DFT results

Calculations on SnPb2Se2Te in No. 156 with DFT (PBEsol) yield an average volume per atom of 29.3 Å³/atom.
Calculations on Sn2HgBeAs4 in No. 121 with LMBJ yield an electron band mass of 0.04 m_e.